Computed values

r²SCAN+D3(BJ)-ATM gives the FeSi-type ruthenium monosilicide(001) surface [P2₁3] (thickness t = 7.1 Å) an electron work function of 4.6 eV.
DFT (r2SCAN) predicts that the neutral N interstitial in Al₂Cu [P3̄m1] (supercell of 27 atoms) has a largest displacement magnitude among host-lattice atoms of 0.098 angstrom.
PBE0@PBE gives a 2D sheet of BiSbTe₃ [C2/m] (1-layer slab) a calculated Eg (direct) of 1.978 eV.
DFT (PBE) predicts that the neutral O vacancy in nickelous oxide [R3̄m] (O-rich case, periodic cell with 28 atoms) (remark: doubtful: it includes the strain energy of another functional's geometry) has a formation enthalpy of 2.3 eV.
DFT (LDA) predicts that the neutral Cu interstitial in 2H-tungsten(IV) selenide (Se-rich case, periodic cell with 24 atoms) (remark: doubtful: it includes the strain energy of another functional's geometry) has a formation enthalpy of 2.3 eV.
PBE+D3(BJ) predicts that Bi substituting for Ta in TaSnSe4 [P-3m1] (1 in 4) has a ΔE_sub of 1.3 eV.
DFT (r2SCAN) gives the (100) surface of NiFe [C2/m] (4.1 Å film) an electron work function of 4.7 eV.
DFT (PBEsol) predicts that AgCo₂LiO₄ [C2/m] has an atomic volume of 9 Å³/atom.